DFT results

crystal	case	theory	remark	result
pair of neutral P and Mn atoms in vacuum	lowest-energy electronic state found	scalar-relativistic r2SCAN	-	highest occupied molecular orbital energy at a separation of 0.5 Å -3.63 eV; highest occupied molecular orbital energy at a separation of 0.6 Å -5.20 eV; highest occupied molecular orbital energy at a separation of 0.7 Å -5.49 eV; highest occupied molecular orbital energy at a separation of 0.8 Å -4.41 eV; highest occupied molecular orbital energy at a separation of 0.9 Å -3.85 eV; highest occupied molecular orbital energy at a separation of 1 Å -3.10 eV
pair of neutral Y and Pt atoms in vacuum	lowest-lying state found, measured from the free-atom dissociation limit	scalar-relativistic PBE0	not checked against measurements; lacks spin-orbit coupling, which matters here	E_int at R = 1.8 Å -0.348 eV; E_int at R = 2 Å -3.906 eV